| Crystal | Symmetry | Case | Method | Result |
|---|---|---|---|---|
| W | No. 223 | substitutional chromium atom (12-fold site), 1 out of 32 | mBEEF | electronic DOS in a window of about ±0.4 eV centered on the Fermi energy 0.440 states/eV per atom |
| L12 TiPt3 | - | - | BEEF-vdW | electronic DOS in a window of about ±0.4 eV centered on the Fermi energy 0.857 states/eV per atom |
| BaNi2Si | P63/mmc | neutral Ni vacancy, 32-atom cell | LAK | electronic DOS in a window of about ±0.4 eV centered on the Fermi energy 0.646 states/eV per atom |
| SrInSn4 intermetallic | No. 71 | - | GGA-PBEsol | electronic DOS in a window of about ±0.4 eV centered on the Fermi energy 0.445 states/eV per atom |
| NbWTi2C4 | R-3m | neutral W-on-Nb antisite, 32-atom cell | AM05 | electronic DOS in a window of about ±0.4 eV centered on the Fermi energy 0.348 states/eV per atom |
| SnSi5 (tin silicide) | No. 156 | boron replacing silicon (site 1 of 10), 1 out of 30 | GGA-PBEsol | electronic DOS in a window of about ±0.4 eV centered on the Fermi energy 0.080 states/eV per atom |
| Y6ZnTe2 (yttrium zinc telluride) | No. 189 | neutral yttrium vacancy (11-fold site), 27-site supercell | r²SCAN | electronic DOS in a window of about ±0.4 eV centered on the Fermi energy 1.023 states/eV per atom |
| MoSi2-type Ti2Pd | - | lanthanum replacing titanium, x_La = 25% | GGA-PBEsol | electronic DOS in a window of about ±0.4 eV centered on the Fermi energy 1.152 states/eV per atom |
| TiV3C2P2 | No. 156 | selenium replacing phosphorus (next to 3 Ti and 3 V), 1 out of 8 | TM | electronic DOS in a window of about ±0.4 eV centered on the Fermi energy 0.415 states/eV per atom |
| Rh3Co4 intermetallic | No. 160 | ruthenium replacing cobalt (site 3 of 4), x_Ru = 25% | LDA | electronic DOS in a window of about ±0.4 eV centered on the Fermi energy 1.545 states/eV per atom; spin polarisation of the electronic states near the Fermi level -10.26 %; cell spin magnetic moment 4.816 μB; highest spin magnetic moment among all atomic sites 1.622 μB |
| ordered Cd0.5Hg0.5O | No. 59 | - | LDA | electronic DOS in a window of about ±0.4 eV centered on the Fermi energy 0.309 states/eV per atom |
| Heusler FeCo2Ge | No. 225 | magnesium replacing cobalt, x_Mg = 25% | GGA-PBEsol | electronic DOS in a window of about ±0.4 eV centered on the Fermi energy 0.974 states/eV per atom; spin polarisation of the electronic states near the Fermi level -40.21 %; cell spin magnetic moment 7.009 μB; highest spin magnetic moment among all atomic sites 2.395 μB |
| LaRu2Ga3 intermetallic | No. 191 | neutral lanthanum vacancy, 36-site supercell | HSE | electronic DOS in a window of about ±0.4 eV centered on the Fermi energy 0.568 states/eV per atom |
| HfCrPt6 intermetallic | No. 123 | neutral chromium vacancy, 32-site supercell | HSE | electronic DOS in a window of about ±0.4 eV centered on the Fermi energy 0.581 states/eV per atom; spin polarisation of the electronic states near the Fermi level 9.78 %; cell spin magnetic moment 10.54 μB; highest spin magnetic moment among all atomic sites 3.523 μB |
| Zr2Ti3NbN6 | P3m1 | Sn substituting for Zr (site 1 of 2), 1 in 8 | HSE | electronic DOS in a window of about ±0.4 eV centered on the Fermi energy 0.295 states/eV per atom |
| cubic double perovskite Ba2YMoO6 | - | tungsten replacing molybdenum, 1 out of 4 | HISS | electronic DOS in a window of about ±0.4 eV centered on the Fermi energy 0.340 states/eV per atom |
| MnPt12In3 | P4/mmm | - | GGA-PBEsol | electronic DOS in a window of about ±0.4 eV centered on the Fermi energy 0.702 states/eV per atom; spin polarisation of the electronic states near the Fermi level 14.37 %; highest spin magnetic moment among all atomic sites 3.668 μB |
| Sr2Cu4GaSn3 intermetallic | No. 115 | - | r2SCAN+SOC | electronic DOS in a window of about ±0.4 eV centered on the Fermi energy 0.406 states/eV per atom |
| La3Pt9ZnB2 (lanthanum platinum zinc boride) | No. 164 | phosphorus replacing boron, 1 out of 4 | LDA | electronic DOS in a window of about ±0.4 eV centered on the Fermi energy 0.302 states/eV per atom |
| Pd8SbP2 | No. 12 | - | optPBE-vdW | electronic DOS in a window of about ±0.4 eV centered on the Fermi energy 0.396 states/eV per atom |
| BaLaFeNbO6 | No. 82 | - | GGA-PBEsol | electronic DOS in a window of about ±0.4 eV centered on the Fermi energy 0.302 states/eV per atom; spin polarisation of the electronic states near the Fermi level -99.69 %; highest spin magnetic moment among all atomic sites 3.508 μB |
| Cu10Sn3 intermetallic | No. 176 | - | r2SCAN+SOC | electronic DOS in a window of about ±0.4 eV centered on the Fermi energy 0.215 states/eV per atom |
| NbPd14Ag intermetallic | No. 123 | iron replacing palladium (site 1 of 5), 1 out of 28 | HSE | electronic DOS in a window of about ±0.4 eV centered on the Fermi energy 0.549 states/eV per atom; spin polarisation of the electronic states near the Fermi level -23.34 %; cell spin magnetic moment 5.729 μB; highest spin magnetic moment among all atomic sites 3.913 μB |
| V3N2 | R-3c | neutral N interstitial, 40-atom cell | GGA-PBEsol | electronic DOS in a window of about ±0.4 eV centered on the Fermi energy 0.709 states/eV per atom |